C12H12F6N2O4Si (space group P2_1/c); r²SCAN+rVV10; electron band mass 4.50 m0
Sc2SrO4 (space group Fd-3m); r2SCAN; electron band mass 0.95 m0
CmH2Cl (space group P-3m1); r²SCAN+rVV10; electron band mass 4.80 m0
C14H11ClN2OS (space group P-1); r²SCAN+rVV10; electron band mass 5.70 m0
BiYbCa2Na3Sb2 (space group Amm2); r²SCAN+rVV10; electron band mass 0.31 m0
TiPmSbO6 (space group P-31c); r2SCAN; electron band mass 1.60 m0
WBa3O6 (space group P-1); r2SCAN; electron band mass 0.98 m0
Li8Sb2Se (space group Immm); r2SCAN; electron band mass 0.44 m0